First-principles data

Formula; Case; Functional; Remark; Result
(OH + H)/Si0.5Ge0.5(100) (one Si–OH and one Ge–H per dimer, alternate sides of the row); etch step (*Ge)2(*GeH)Si(OH) + HBr(g) → (*Ge)2(*GeH)SiBr + H2O(g) (HBr replacing OH), Si site, starting coordination 1 O (1.66 Å) + 3 Ge (2.39, 2.39, 2.46 Å), rupture of the 1.66 Å bond, lateral cell area 1.22 nm²; r2SCAN+rVV10; one random arrangement of the alloy; "Si-Br distance at the transition state (a bond that the reaction forms) 2.66 Å; O-H distance at the transition state (a bond that the reaction forms) 0.99 Å; scissile Br–H bond length in the transition structure 2.26 angstrom; scissile Si–O bond length in the transition structure 1.96 angstrom"
4H-SiC(0001) with a monolayer of OH (one on each top-layer Si); etch step (*C)3Si(OH) + HBr(g) → (*C)3SiBr + H2O(g) (HBr replacing OH), simulation cell of 0.98 nm²; r2SCAN+rVV10; "on the hexagonally stacked one of this polytype's two terraces; the saddle covers only a later part of the step; the saddle may be that of another motion"; "Si-Br distance at the transition state (a bond that the reaction forms) 4.84 Å; O-H distance at the transition state (a bond that the reaction forms) 0.98 Å; scissile Br–H bond length in the transition structure 2.16 angstrom; scissile Si–O bond length in the transition structure 3.82 angstrom"
Si(110) with a monolayer of H (one on each outermost Si atom); etch step (*Si)(*SiH)2SiH + HBr(g) → (*SiH)2SiHBr + *SiH (HBr breaking the Si-Si back bond), simulation cell of 1.25 nm²; r2SCAN+rVV10; -; "Si-Br distance at the transition state (a bond that the reaction forms) 2.99 Å; Si-H distance at the transition state (a bond that the reaction forms) 1.92 Å; scissile Br–H bond length in the transition structure 1.88 angstrom; TS bond distance of the Si–Si bond cleaved in the reaction 2.82 angstrom; TS imaginary frequency (lower bound) 742 1/cm"
hydroxylated α-quartz SiO2(0001) surface with a geminal silanol density of 9.7 OH/nm²; etch step (*O)2Si(OH)2 + HBr(g) → (*O)2SiBr(OH) + H2O(g) (HBr replacing OH), surface area of 1.44 nm² per cell; r2SCAN+rVV10; -; "interatomic Si-Br distance in the activated complex (bond made by the reaction) 2.33 angstrom; interatomic O-H distance in the activated complex (bond made by the reaction) 0.96 angstrom; Br-H separation at the saddle point (bond broken in the reaction) 2.46 angstrom; Si-O separation at the saddle point (bond broken in the reaction) 2.29 angstrom; lower bound on the magnitude of the transition-state imaginary frequency 73 1/cm"